Calculated properties

DFT (r2SCAN) run on (101) S1 Si1 Y2 surface (space group I41/amd), slab thickness = 10.1 Å finished: work function = 4.05 eV
DFT-LDA run on VSiSb (space group P4/nmm) finished: density of states within about 0.2 eV of the Fermi level = 0.263 states/eV per atom